DFT results

| Formula | Symmetry | Case | Theory | Principal ¹³C hyperfine value (smallest in size) [MHz] | Principal ¹³C hyperfine value (middle in size) [MHz] | Principal ¹³C hyperfine value (largest in size) [MHz] | Core-polarization part of the isotropic ¹³C hyperfine coupling [MHz] |
|---|---|---|---|---|---|---|---|
| 3C-SiC | F-43m, cubic | Cu_Si, 3C polytype, charge -2, spin 1/2, about C1 symmetry, nucleus: C with 3 Si at 1.81 to 1.84 Å and 1 Cu at 2.01 Å, 2.01 Å from the atom with the most spin | DFT-HSE06 | 23.2 | 23.7 | 67.6 | -16.0 |
| C | Fd-3m, cubic | Au_C, charge +2, spin 1/2, about C3v symmetry, nucleus: C with 3 C at 1.50 Å and 1 Au at 1.89 Å, with the most spin | DFT-HSE06 | 15.3 | 15.3 | 171 | -63.3 |